e + SiH2(NSi2H6) → H + SiH(NSi2H6)+ + 2e (dissociative ionization, gas phase) was studied in r2SCAN-D4//ωB97X-D3(BJ) (remark: not checked against measurements), where its reaction threshold energy from thermochemistry at 0 K equals 10.46 eV.
The reaction SiH3* + H* → SiH2* + H2(g) (elimination from an adsorbed fragment; the group's H leaves with the other site's H) at two bonded surface atoms (Ge-SiH3 and Ge-H) on otherwise H-covered Ge(110) (1.36 nm² cell) was studied in RPBE//r2SCAN+rVV10 (remark: not checked against measurements), where its activation energy equals 1.96 eV.
The reaction Zr* + 4 F* + 2 Hdmae(g) → Zr vacancy + ZrF2(dmae)2(g) + 2 HF(g) (dmae = 2-dimethylaminoethoxide) at a top Zr atom (originally bonded to 6 F) on β-ZrF4(100) (1.54 nm² cell) was studied in r2SCAN+rVV10 (remark: this method missed its lab check on which materials etch), where its overall reaction energy per atom removed equals 3.15 eV.
Cd(Mg) in magnesium monoxide (electrically neutral) was studied in HSE06, where its on-site IFC of Cd (isotropic) equals 15.9 eV/Å².
Within transition-state theory on rev-vdW-DF2//r2SCAN+rVV10, the reaction Si-H* + RuO4 → Si-(RuO4·H)* on β-Si3N4(0001) surface terminated with 6.0 Si-H and 6.0 NH groups per nm² (at a gas pressure of 10 Pa, in a 1.50 nm² simulation cell) (remark: this method missed its lab check on sticking probabilities) is found to have a common logarithm of the rate coefficient for the reverse process (per second) at 250 °C of -11.8 and a lg of the reactive collision probability at the surface at 250 °C of -1.8.
Within PBE0-D3(BJ), the gas-phase reaction In(NHMe)3 → InH(NHMe)2 + HN=CH2 (remark: not checked against measurements) is found to have a ΔH‡ (298 K), one step of 161.7 kJ mol⁻¹ and a molar entropy of activation for one step at 298 K and 1 bar of -11 J/(mol K).
Within ωB97M-V//ωB97X-D3(BJ), the gas-phase dissociation InH3(OMe2)⁻ (in loosely held pieces) → InH2(OMe2)⁻ (as loosely held pieces) + H (remark: not checked against measurements) is found to have an energy change on dissociation at 0 K of 2.19 eV.
Within rev-vdW-DF2, a lone Mo ad-atom directly on GaN(10-10), with no layer in between (remark: the same calculation in r2SCAN+rVV10 missed its lab check on barriers; the adatom is metastable, as it's lower once it enters or rearranges the surface; assumes that the spin changes freely along the path) is found to have a hopping diffusion barrier along the second easiest direction of 2.311 eV.
Within r2SCAN-D4//ωB97X-D3(BJ), the gas-phase abstraction WOF4 + H → WOF3 + HF (remark: the same calculation in ωB97M-V missed its lab check on activation energies; strong spin-orbit coupling is left out) is found to have a 298 K activation enthalpy for the doublet channel measured from the separated-reactant asymptote of 44.7 kJ mol⁻¹.
the loss of F⁻ from SnF(OH)3 on gas-phase electron attachment to leave neutral Sn(OH)3 was studied in ωB97M-V//ωB97X-D3(BJ) (remark: not checked against measurements), where its reaction threshold energy from thermochemistry at 0 K equals 1.46 eV.
Within r2SCAN + T-matrix and Boltzmann transport, erbium at the tin position in rutile SnO2 (-1 charge state, excluding phonon scattering by free carriers, isotropic average) (remark: this method missed its lab check on dopants that give free carriers; the defect's scattering is probably a little low) is found to have a lattice contribution to the thermal conductivity at 300 K with 1 × 10¹⁷ defects per cm³ of 47.1 W/(m K), a 300 K lattice thermal conductivity at a defect density of 1E18 cm-3 of 46.9 W/(m K), a phonon thermal conductivity at 300 K and a defect density of 1 × 10¹⁹ cm⁻³ of 45.1 W/(m K), a kph (300 K, defect conc. 1e20 cm⁻³) of 35.4 W/(m K) and a phononic thermal conductivity at 300 K with 1 × 10²¹ defects per cubic centimetre of 18.0 W/(m K).
an interstitial Co atom in organosilicate glass (SiCOH) with CH3:Si = 1:1 (net charge 0, mean of the cells) was studied in r²SCAN (remark: the glass is a bond-switching model), where its QTAIM charge of Co at the start of migration equals 0.84 e, its total spin moment at the initial state (IS) of the hop equals 2.3 μ_B, its nearest-neighbour distance of Co in the initial state of migration equals 1.54 Å and its E_strain of the glass (initial state of migration) equals 5.00 eV.
L10 MgIn was studied in r2SCAN+SOC + Boltzmann transport (remark: the same calculation in r2SCAN missed its lab check), where its electron-phonon resistivity at 373 K along [100] equals 6.74 μΩ·cm, its c-axis phonon-limited resistivity at 373 K equals 8.10 μΩ·cm and its phonon-limited electrical resistivity at 373 K, averaged over directions equals 7.14 μΩ·cm.
SiCH3* → CH3* + Si* on W(110) was studied in rev-vdW-DF2 (remark: not checked against measurements), where its reaction energy relative to isolated adsorbed species, without coadsorbate interactions equals 0.00 eV.
Ge-doped polar orthorhombic ZrO2 (Pca2₁) with Ge on 3.12% of cation sites (zero stress, single Zr31GeO64 SQS, homogeneous polarization switching via Pbcm, O ions crossing the cation planes) was studied in LDA (remark: not checked against measurements), where its polarization reversal barrier equals 131.6 meV per formula unit, its energy difference between the reversed and initial states at fixed dopant positions equals 0.2 meV per formula unit and its c-axis spontaneous polarization, half the polarization change on switching equals 70.2 μC/cm2.
Within r2SCAN ΔSCF, Pb(Si) in quartz (silicon(IV) oxide) (P3221) (charge 0, atom: O with 1 Si at 1.62 Å and 1 Pb at 2.01 Å, 2.0 Å from the defect) (remark: such values missed their lab check) is found to have an O 1s core-electron binding energy shift (ΔCEBE) relative to the pristine lattice of -0.92 eV, an initial-state contribution to the O 1s core-level shift relative to the perfect crystal of 0.14 eV and a screening contribution to the O 1s binding-energy shift with respect to the pristine crystal of -1.06 eV.